crystal	method	ΔE<sub>coh</sub> (DMC − DFT) [eV atom⁻¹]
magnesia (MgO)	diffusion Monte Carlo on cohesion (with LDA's fixed nodes, against r2SCAN)	-0.12